Calculated properties

When Sr₂PdZn (space group R3m, no. 160) is calculated with MACE-MPA-0 (machine-learned potential), the average volume per atom is 33.8 Å³/atom. When Cs₄Na₂Li₂TeSe₃ (space group Fmm2, no. 42) is calculated with GGA-PBEsol, the average volume per atom is 32.1 Å³/atom. When BaMgAu₂Sn (space group F222, no. 22) is calculated with HSE12s, the average volume per atom is 25.8 Å³/atom. When Cu₂HgSiSe₄ (space group I-42m, no. 121) is calculated with PBEsol+D3(BJ), the average volume per atom is 21.5 Å³/atom. When Ba₂SrBr₆ (space group P-62m, no. 189) is calculated with vdW-DF3-opt1, the average volume per atom is 31.3 Å³/atom. When SrMgCo₂Si₂ (space group P-3m1, no. 164) is calculated with DFT-LDA, the average volume per atom is 16.4 Å³/atom. We ran PET-MAD-S 1.6 (machine-learned potential) on RbKF₂ (space group R-3m, no. 166) and found that its average volume per atom is 20.5 Å³/atom. When InAl₃Sb₄ (space group P3m1, no. 156) is calculated with PBEsol+SOC, the average volume per atom is 30.4 Å³/atom.